{"formula": "amorphous In-Ga-Zn oxide (In:Ga:Zn = 2:1:3)", "case": "Zn atom (with a share of the trapped electrons; neighbours O at 1.89, 1.94 and 2.10 Å; nearest metal Zn at 2.44 Å; 2.51 Å from the defect) at interstitial H (charge -1; as a hydroxyl; nearest metals Zn at 2.5 Å, Ga at 2.7 Å, Zn at 2.7 Å, In at 2.9 Å and In at 2.9 Å)", "xc": "LAK on r²SCAN geometries", "remark": "such values missed their lab check; a learned potential made the glass; it may ionize in a larger cell; metals trap two of the electrons, and in HSE06 such forms are almost never as stable as charge +1; includes a lasting rearrangement of the glass", "C_Q(⁶⁷Zn) [MHz]": 22.3, "asymmetry parameter of the nuclear quadrupole interaction": 0.43}
{"formula": "amorphous indium-zinc oxide (1:5 In:Zn)", "case": "Zn atom (bonded to 4 O; 3.51 Å from the defect) at interstitial H (charge +1; as a hydroxyl; nearest metals Zn at 2.3 Å, Zn at 2.4 Å, Zn at 2.5 Å, Zn at 2.5 Å and Zn at 2.8 Å)", "xc": "LAK on r²SCAN geometries", "remark": "such values missed their lab check; a learned potential made the glass", "C_Q(⁶⁷Zn) [MHz]": 38.7}